Calculated properties

compound, system, functional, remark, shortest edge of the pseudocubic cell [Å], middle edge of the pseudocubic cell [Å], longest edge of the pseudocubic cell [Å]
"antipolar orthorhombic (Pbca) ZrO2 with La on 6.25% of the cation sites and compensating vacancies on 1.56% of the O sites, with the dopants filling adjacent cation planes in turn, normal to the polar phase's b axis", "Zr30La2O63 supercell, cell shape and volume relaxed to zero stress", r2SCAN, not checked against measurements, 5.078, 5.141, 5.297
"Y/Ta co-substituted HfO2 (monoclinic, P21/c) with cation fractions of 6.25% and 6.25%, respectively", "zero stress, one Hf28Y2Ta2O64 special quasirandom structure (SQS)", PBEsol, not checked against measurements, 5.109, 5.184, 5.279
monoclinic (P21/c) ZrO2 with Ti on 6.25% of the cation sites, "clamped to the polar phase's (001) plane at +2% biaxial strain, in its own lowest orientation, one quasi-random Zr30Ti2O64 cell", LDA, not checked against measurements, 5.090, 5.095, 5.305
P21/c phase of ZrO2, "lattice-matched to the polar phase's (101) plane under +1% biaxial strain, in its own preferred orientation by energy", r2SCAN, not checked against measurements, 5.069, 5.123, 5.337